Computed values

DFT-HSE06 predicts that a (001) slab of InAu$_2$SnBi (C2/m) (8.1 Å film) has a density of states within about 0.2 eV of the Fermi energy of 0.287 states/eV per atom. DFT (LDA) gives a (100) slab of La$_2$ScGe$_2$ (P4/mbm) (11.2 Å film) (remark: doubtful: it includes the strain energy of another functional's geometry) a surface energy γ of 1.41 J/m².